First-principles data

## strontium calcium hafnium oxide (SrCa3Hf4O12) in No. 6, (10-1)-oriented surface
DFT (r2SCAN) results
E_surf: 1.37 J/m²

## TlSeS (110) in No. 5
r2SCAN+rVV10 results
E_surf: 0.29 J/m²

## magnesium aluminum nitride (Mg3AlN) in No. 221, (100)-oriented surface
DFT (r2SCAN) results
E_surf: 0.84 J/m²

## lutetium nickel arsenide (LuNi4As2) in No. 136, (201)-oriented surface, treated as non-magnetic
DFT (r2SCAN) results
E_surf: 1.54 J/m²

## Hf3Zn5 intermetallic in No. 63, (112)-oriented surface
DFT (r2SCAN) results
E_surf: 1.86 J/m²

## CuAsSe (100) in No. 60
DFT (r2SCAN) results
E_surf: 0.35 J/m²

## Gd3Te4 in I4/mmm, (100) surface
r2SCAN+rVV10 results
E_surf: 0.51 J/m²

## Ta2AuAl3 in P63/mmc, (11-22) surface
DFT (r2SCAN) results
E_surf: 2.16 J/m²

## Zn2Sn2AsP3 in C2, (100) surface
DFT (r2SCAN) results
remark: may be polar
E_surf: 1.00 J/m²

## silver mercury gallium telluride (AgHg2GaTe4) in No. 121, (102)-oriented surface
r2SCAN+rVV10 results
E_surf: 0.34 J/m²

## realgar (As4S4) in P21/c, (111) surface
r2SCAN+rVV10 results
E_surf: 0.17 J/m²

## sodium cobalt sulfide (NaCo2S4) in No. 6, (100)-oriented surface, treated as non-magnetic
DFT (r2SCAN) results
E_surf: 0.51 J/m²

## Pd8In intermetallic in No. 139, (211)-oriented surface
DFT (r2SCAN) results
E_surf: 1.65 J/m²

## ordered Cd0.8Zn0.2S (11-23) in No. 160
r2SCAN+rVV10 results
remark: may be polar
E_surf: 0.68 J/m²

## LiMgSbO4 in Imma, (110) surface
r2SCAN+rVV10 results
remark: may be polar
E_surf: 1.44 J/m²

## LiCr2(PO4)3 (100) in No. 9
DFT (r2SCAN) results
E_surf: 0.72 J/m²

## magnesium manganese telluride (MgMnTe2) in No. 115, (001)-oriented surface
DFT (r2SCAN) results
E_surf: 0.47 J/m²

## tetragonal spinel Cu2GeO4 (103)
DFT (r2SCAN) results
E_surf: 1.27 J/m²

## cubic Laves phase LaRh2 (331)
DFT (r2SCAN) results
E_surf: 1.56 J/m²

## iron cobalt boride (FeCoB2) in No. 26, (112)-oriented surface
DFT (r2SCAN) results
E_surf: 2.42 J/m²

## cesium potassium gold antimonide (CsK2Au3Sb2) in No. 166, (0001)-oriented surface
r2SCAN+rVV10 results
remark: may be polar
E_surf: 0.46 J/m²

## Ag2ZrTeO6 (02-21) in No. 148
DFT (r2SCAN) results
remark: may be polar
E_surf: 1.22 J/m²

## YMgCo2Ni2 intermetallic in No. 44, (011)-oriented surface
DFT (r2SCAN) results
E_surf: 1.74 J/m²

## MnFe4Ga intermetallic in No. 164, (11-21)-oriented surface
DFT (r2SCAN) results
E_surf: 2.22 J/m²